Calculated properties

| Crystal | Symmetry | Case | Functional | Remark | Result |
|---|---|---|---|---|---|
| gaseous WO(NH2) | - | name: amidooxotungsten | binary-encounter-Bethe (BEB) theory on G0W0 levels//ωB97X-D3(BJ) | not checked against measurements | electron-impact total ionization cross section (TICS) at 10 eV 0.423 Å²; electron-impact total ionization cross section (TICS) at 12 eV 1.08 Å²; electron-impact total ionization cross section (TICS) at 15 eV 2.50 Å²; electron-impact total ionization cross section (TICS) at 20 eV 4.73 Å²; electron-impact total ionization cross section (TICS) at 30 eV 7.53 Å²; electron-impact total ionization cross section (TICS) at 50 eV 9.71 Å² |
| an isolated pair of neutral Os and Tl atoms | - | lowest electronic state found, head-on collision, by centre-of-mass energy | scalar-relativistic Hartree-Fock | not checked against measurements; lacks spin-orbit coupling, which matters here | distance of closest approach at 1 eV 2.320 Å; distance of closest approach at 3 eV 2.148 Å; distance of closest approach at 10 eV 1.883 Å; distance of closest approach at 30 eV 1.611 Å; distance of closest approach at 100 eV 1.301 Å |
| one Ne atom on free-standing monolayer 1H-MoS2 with two neighbouring S vacancies in the upper face | - | at the transition state for passing through | RPBE-D3(0) on r²SCAN+rVV10 geometries | bonds of the sheet break open; new bonds form within the sheet | total magnetic moment 0.00 μ_B |
| reaction Al(CH3)2(Cp)* → Al(CH3)2* + (Cp)* on Al-terminated Ni2Al3(10-11) | - | - | optB88-vdW//rev-vdW-DF2 | the same calculation in rev-vdW-DF2 missed its lab check; an adsorbate's ring lies on the surface, and has nearly left its metal | forward barrier E$_a$,fwd, referenced to the adsorbed reactant 0.09 eV |
| amorphous Ga-Zn oxide (Ga:Zn = 2:1) | - | O atom (bonded to 3 Ga; 3.93 Å from the defect) at an O vacancy (charge 0; the missing O was bonded to 2 Ga and 1 Zn; nearest metals Ga at 1.4 Å, Ga at 1.7 Å, Zn at 2.1 Å, Ga at 3.5 Å and Ga at 3.8 Å) | r2SCAN | such values missed their lab check; a learned potential made the glass | oxygen-17 quadrupolar coupling C_Q 5.54 MHz; electric-field-gradient (EFG) asymmetry η 0.39 |
| WC (tungsten monocarbide) | P$\bar{6}$m2, hexagonal | vacancy-mediated migration of In, W-site substitutional–vacancy pair, vacancy also on the W site | optB86b-vdW on r²SCAN geometries | not checked against measurements | vacancy–solute binding energy, positive for attraction 0.89 eV |
| MoSi$_2$ (moly disilicide) | I4/mmm, tetragonal | (001) cleavage through a layer of substitutional Fe on Mo sites, C11b-type structure, Fe coverage 2.44 nm⁻² (1 per 4 in-plane primitive cells), neutral supercell, cut across a 1.33 Å interplanar gap, both faces Si-terminated | r2SCAN | - | unrelaxed separation energy at an opening displacement of 2.2 Å 4.320 J/m²; rigid separation energy in the large-separation limit 4.667 J/m² |
| wurtzite GaN | P63mc | Mg on Ga's site next to interstitial F, charge 0 | r2SCAN | - | N Bader charge (one atom, 2.0 Å from the defect center) -1.69 e; mean net Bader charge of 2 nitrogen atoms located 2.3 Å from the center of the defect (algebraically lower of 2 site types there) -1.73 e; Bader charge on a single N atom at 2.3 Å from the defect centre, the higher of 2 distinct values there -0.81 e; Ga Bader charge (one atom, 3.0 Å from the defect center) 1.62 e; Ga Bader charge (one atom, 3.2 Å from the defect center) 1.65 e; mean Bader charge on 3 Ga atoms at 3.3 Å from the defect centre 1.61 e |
| nitrogen vacancy near the Al$_2$SiO$_5$/GaN(0001) interface | - | 1.5 Å into the GaN from interface 1 (Ga-face (0001) GaN against Al$_2$SiO$_5$), site bonded to 4 Ga | HISS | one site in one model; a metastable level in HSE06; the same calculation in HSE06 missed its lab check | (0/-1) charge transition level above the VBM of GaN 3.26 eV |
| amorphous Ga-Zn mixed oxide with a molar Ga-to-Zn ratio of 5:1 | - | Ga atom (bonded to 5 O; 2.80 Å from the defect) at an O vacancy holding two H (charge +2; as one H on metal and a hydroxyl; the missing O was bonded to 2 Ga and 1 Zn; nearest metals Ga at 1.8 Å, Ga at 2.1 Å, Zn at 2.5 Å, Ga at 2.9 Å and Ga at 3.1 Å) | r2SCAN | such values missed their lab check; a learned potential made the glass | ⁷¹Ga quadrupole coupling C_Q (eQV_zz/h) 22.4 MHz; electric-field-gradient (EFG) asymmetry η 0.85 |
| cleavage of Si-C in Si(OH)$_3$-C$_2$H$_5$(aq) under acid hydrolysis by H$_3$O⁺, cluster model of an as-deposited or plasma-exposed low-k dielectric film | - | plus 3 explicit H2O, etchant conc. 1 M, proceeding directly with no adduct on a path other than the lowest found | r²SCAN-D4/SMD//B3LYP-D4 | this method missed its lab check; probably too high, as the hydronium must stay beside the bond | overall free-energy barrier ΔG‡ (25 °C, largest climb from the reactants or any earlier minimum) 174.1 kJ mol⁻¹ |
| an extra N atom in amorphous Ti35Al15N50 | - | in one cell, at the most stable site, with nearby atoms Al 1.98, Al 2.01, Ti 2.13, Ti 2.38, Ti 2.46, Ti 2.69, Ti 2.70 Å away, without zero-point energy | r2SCAN | not checked against measurements; a learned potential made the glass | solution energy per atom at the energetically most favourable site, relative to N$_2$(g) -2.17 eV |
| Si0.5Ge0.5(100)-(2×1), with one H on each dimer atom | - | recoil ejection of H from the surface, kick 25° from the outward normal at a random open azimuth to the H atom, which has 1 H-Ge bond to the surface and is outermost, 1.22 nm² cell at 0 K, one trajectory after a recoil of 3.461 eV | r²SCAN molecular dynamics | - | normal kinetic energy of the H atom at 2.61 fs 1.78 eV; normal kinetic energy of the H atom at 5.59 fs 0.75 eV; normal kinetic energy of the H atom at 11.47 fs 0.30 eV |
| low-cristobalite SiO$_2$ (101) facet carrying trimethylsilyloxy groups at 2.4/nm² and OH at 2.4/nm² | - | O atom (in a molecule with no bond to the surface; bonded to H and S; donating an H bond to O) of intact adsorbed MeSO3H, adsorbed at a surface density of 0.61 × 10¹⁴ per cm² | r²SCAN on r²SCAN+rVV10 geometries | one of several forms of this termination | O Bader charge (ground state) -1.32 e; final-state Bader charge of O, including the core-hole charge -0.79 e; core-hole-induced increase in the adsorbate's Bader electron count (overestimates CT) 0.11 |
| B3-type GaN with cation-site occupancies of 25% Ca and 12.5% Nb | - | stress-free, Ga$_{30}$Ca$_{12}$Nb$_6$N$_{48}$ SQS supercell, one configuration | HSE06 on r²SCAN+rVV10 geometries | not checked against measurements | energy relative to the wurtzite-type (B4) structure 44.3 meV per formula unit |
| Mo diffusion along the (11$\bar{2}$1)[1$\bar{1}$00] symmetric tilt grain boundary in hcp Ru | - | - | PBEsol | the same calculation in r2SCAN missed its lab check | sum of migration energy along [1$\bar{1}$00] and any defect formation energy 3.48 eV; sum of migration energy along [11$\bar{2}$$\bar{6}$] and any defect formation energy 3.48 eV; activation energy in the easiest direction minus the bulk value -2.07 eV; ΔQ + E$_{seg}$ for the direction of lowest activation energy, with ΔQ = Q$_{gb}$ − Q$_{bulk}$ -2.25 eV |